First-principles data

r²SCAN run on LiMn2Si2Te6 (R3) finished: cell volume per atom = 27.5 A^3/atom
r²SCAN run on Ti2GaAl (P4/mmm) finished: cell volume per atom = 15.7 A^3/atom
HSE run on AuAlTe2 (I-42d) finished: cell volume per atom = 30.0 A^3/atom
r²SCAN run on ScTa2WC4 (P4/mmm) finished: cell volume per atom = 11.0 A^3/atom
r²SCAN run on MnCoPtSn (P4/nmm) finished: cell volume per atom = 15.0 A^3/atom
r²SCAN run on Fe4GeSiB2 (I4/mcm) finished: cell volume per atom = 10.1 A^3/atom
r²SCAN run on Ba15V32Sb2O83(SeO3)15 (P1) finished: cell volume per atom = 14.2 A^3/atom
r²SCAN run on Co3IrGe6Te2 (P1) finished: cell volume per atom = 17.8 A^3/atom
r2SCANh run on La2IrTa3O12 (P-1) finished: cell volume per atom = 13.5 A^3/atom
HSEsol run on LaCd12Zn3NTe15 (R3m) finished: cell volume per atom = 31.8 A^3/atom
r²SCAN run on Cu2SiO3 (C2/c) finished: cell volume per atom = 12.9 A^3/atom
r²SCAN run on Ba2AlNbO6 (P63/mmc) finished: cell volume per atom = 13.1 A^3/atom